Calculated properties

According to HSE06 + one-dimensional multiphonon theory, Ge_i in diamond cubic Si [Fd-3m, #227] (net spin 0 μB at charge 0 and 1 μB at charge -1) (remark: one charge would lose its carrier to a band; such values missed their lab check badly, and real capture can be far faster) has an electron capture cross-section σn at room temperature via direct multiphonon emission, defect charge q = 0 before capture of 2.9e-15 cm², an electron capture cross-section σn at 150 K via direct multiphonon emission, defect charge q = 0 before capture of 3.5e-15 cm², an electron capture cross-section σn at 450 K via direct multiphonon emission, defect charge q = 0 before capture of 2.4e-15 cm², a direct multiphonon electron capture coefficient at room temperature for the defect in charge state 0 of 6.1e-08 cm³/s and a local Arrhenius activation energy of the electron-capture cross-section σn at about 300 K, trap charge 0 before capture of -0.01 eV.
According to DFT-HSE06, Co_i in ordered Sc0.125Al0.875N [Cm, #8] (an ordered alloy) (remark: a lower state may be missing; this method missed its lab check on levels) has an emission FWHM at room temperature for electron capture in charge state +2 of 0.64 eV.
At the PBEsol on r2SCAN+rVV10 geometries level, rutile TiO2 ((100) film clamped to the lattice of MoO2, space group C2, the ideal rutile cell's axes) (remark: this method missed its lab check) shows an aa component of the electronic dielectric tensor of 6.59, an optical dielectric constant along the b axis of 6.96 and an ε∞ along c of 8.64.
According to HSE06 + a hydrogenic model with r2SCAN's band mass, Sc on Zn's site in wurtzite ZnO [P63mc] (remark: less sure for a partly filled d or f shell; the host's gap may be too narrow; this method missed its lab check) has a charge-state transition level (+1/0) referenced to the VBM of 2.51 eV and a charge-state transition level (+1/0) under the CBM of 0.03 eV.
At the TASK level, O vacancy in the vicinity of the a-InGaZnO4/a-SiO2 interface (model no. 2) (0.5 Å into the amorphous InGaZnO4 from interface 2) (remark: one site in one model; the glass itself may hold the carrier; the defect moves or rebonds away from this site; a lower structure may be missing; the same calculation in HSE06 missed its lab check) shows an Et − Ev (+2/0), a-InGaZnO4 of 2.37 eV.
At the HSE06 on r2SCAN geometries level, an O atom (bonded to 1 In and 2 Ga at 1.82 to 2.15 Å) in non-crystalline InGaZnO4 formed by cooling at 270 kelvin per picosecond (defect-free, quenched sample 8) (remark: such values missed their lab check; a learned potential made the glass) shows a NQCC C_Q for ¹⁷O of 4.79 MHz.
At the HSE06 on r2SCAN+rVV10 geometries level, Gd-doped polar orthorhombic Hf0.5Zr0.5O2 (Pca2₁) with Gd on 6.25% of cation sites and charge-compensating vacancies on 1.56% of O sites (clamped to the polar phase's (111) plane at 0% biaxial strain, in its own lowest orientation, one quasi-random Hf15Zr15Gd2O63 cell) (remark: not checked against measurements; 4f levels left out) shows a computed band gap (counting any defect levels) of 4.87 eV.
At the ωB97X-D3(BJ) level, gaseous CoI2 (name: cobalt diiodide) shows a harmonic frequency ω_1 (of 4 modes, lowest first) of 51 cm-1, a harmonic frequency ω_2 (of 4 modes, lowest first) of 53 cm-1, a harmonic frequency ω_3 (of 4 modes, lowest first) of 162 cm-1 and a harmonic frequency ω_4 (of 4 modes, lowest first) of 364 cm-1.
At the HSE06 on r2SCAN geometries level, an O atom (bonded to 3 In; 3.53 Å from the defect) at an O vacancy holding one H (charge -1; as H on metal; the missing O was bonded to 1 In and 2 Ga; nearest metals Ga at 1.7 Å, Ga at 1.9 Å, In at 2.0 Å, In at 3.2 Å and Ga at 3.2 Å) in non-crystalline In-Ga oxide of metal composition In:Ga = 3:1 (remark: such values missed their lab check; a learned potential made the glass; it may ionize in a larger cell; metals trap two of the electrons, and in HSE06 such forms are almost never as stable as charge +1) shows a NQCC C_Q for ¹⁷O of 5.81 MHz.
According to r2SCAN on HSE06 geometries, the (P_Si–C_O) defect complex in alpha-quartz SiO2 [P3221, #154] (charge +1, spin 1, about C1 symmetry, nucleus: O with 1 P at 1.53 Å and 1 Si at 1.68 Å, 2.65 Å from the atom with the most spin) has an eQV_zz/h at the ¹⁷O nucleus of -6.86 MHz and a local spin population from Voronoi analysis of 0.039 electrons.
At the harmonic transition-state theory on optB88-vdW//rev-vdW-DF2 level, the Co(CH2CHCH2)(CO)3* fragmentation step giving Co(CO)3* + CH2CHCH2* on a CoSi(100) slab with an Co/Si mixed termination (remark: the same calculation in rev-vdW-DF2 missed its lab check on barriers) shows a 200 °C forward rate constant, log10(k/s⁻¹) of 2.2, a 300 °C forward rate constant, log10(k/s⁻¹) of 4.2, a 400 °C forward rate constant, log10(k/s⁻¹) of 5.7, a log10 of the reverse rate constant in s⁻¹ at 300 °C, per site at unit coverages of -11.4 and a log10 γ at 300 °C, γ = reaction probability per gas-surface collision of 0.0.
At the r2SCAN + Boltzmann transport with a constant relaxation time level, C54 TiSi2 [Fddd] (r2SCAN structure, axes a < b < c) (remark: this method missed its lab check on Hall coefficients for a constant mean free path; the mean Hall coefficient's sign depends on the scattering that is assumed) shows a low-field Hall coefficient R0 for H ∥ a at T = 295 K of -0.031 ×10⁻¹⁰ m³/C, an ordinary Hall coefficient R0 at 295 K in a weak field parallel to b (negative for electron-like carriers) of -1.29 ×10⁻¹⁰ m³/C, an ordinary weak-field Hall coefficient at 295 K with the field along the c axis (negative for electron-like carriers) of -0.672 ×10⁻¹⁰ m³/C and an orientation-averaged normal Hall coefficient at 295 K (low field, negative for n-type conduction) of -0.666 ×10⁻¹⁰ m³/C.